Simulation summary

Within TASK, a V(P) (q = 0) center (site 2 of 4) in GaAl5P6 (space group #146) (cell size N_atoms = 48) is found to have a total spin magnetic moment of the cell of 1 μB and a maximum local spin moment of 0.174 μB.

A Cr(Ta) center in Ta2O5 (tantalum pentoxide) (space group #59) (x_Cr = 6.25%) was studied in PBEsol, where its total spin magnetic moment of the cell equals 1 μB.

A V(Br) (q = 0) center (3-fold site) in Cs2ThBr5I (space group #107) (cell size N_atoms = 36) was studied in r2SCAN+D3(BJ)-ATM, where its total spin magnetic moment of the cell equals 1 μB and its maximum local spin moment equals 0.363 μB.

A Fe(Ni) center (4-fold site) in Ca2Ni3ZnSi4 (space group #21) (substitution level 1/9) was studied in LDA (remark: doubtful), where its total spin magnetic moment of the cell equals 1.342 μB.

A S(O) center in Ba2OsBiO6 (space group #148) (substitution level 1/18) was studied in r2SCAN+D3(BJ) (remark: not the ground state), where its total spin magnetic moment of the cell equals 9 μB and its maximum local spin moment equals 1.589 μB.

A Sr(Sc) center in delafossite ScCuO2 (space group #166) (substitution level 1/7) was studied in PBEsol, where its total spin magnetic moment of the cell equals 1 μB and its maximum local spin moment equals 0.117 μB.

A Te(Ca) center (site 2 of 2) in Ca3V2O8 (calcium orthovanadate) (space group #12) (substitution level 1/12) was studied in PBEsol, where its total spin magnetic moment of the cell equals 2 μB.

A V(Cl) (q = 0) center in LiAgCl2 (space group #122) (cell size N_atoms = 32) was studied in PBEsol, where its total spin magnetic moment of the cell equals 1 μB and its maximum local spin moment equals 0.122 μB.

Within PBEsol, a neutral Na interstitial in RbNaPtF6 (space group P312) (27-atom cell) is found to have a total spin magnetic moment of the cell of 1 μB and a maximum local spin moment of 0.204 μB.

A Sb(In) (q = 0) center in InAl3As2Sb2 (space group #160) (cell size N_atoms = 32) was studied in AM05, where its total spin magnetic moment of the cell equals 0.062 μB and its maximum local spin moment equals 0.010 μB.

A Ta(Ge) center in stannite Cu2HgGeS4 (space group #121) (substitution level 1/4) was studied in HLE17 (remark: doubtful), where its total spin magnetic moment of the cell equals 0.185 μB and its maximum local spin moment equals 0.140 μB.

A V(B) (q = 0) center in TlCoB2O6 (space group #148) (cell size N_atoms = 30) was studied in r²SCAN, where its total spin magnetic moment of the cell equals 3 μB and its maximum local spin moment equals 0.509 μB.